First-principles data

Calculations on Li2MgSiS4 in I-4 with HSE yield a theoretical smallest direct gap of 4.726 eV. With HSE12, we obtain for Hf$_{3}$S$_{5}$Te in P31m, trigonal a theoretical smallest direct gap of 2.244 eV. Calculations on Br$_{6}$MgSbTl in P312, trigonal with HSE yield a theoretical smallest direct gap of 3.493 eV and a hole mass (harmonic mean over directions) of 1.812 m_e. Calculations on Ge$_{2}$S$_{2}$TeZn in P-3m1, trigonal (in the Ge$_{2}$SnS$_{2}$Te lattice) with HSE yield a theoretical smallest direct gap of 1.410 eV.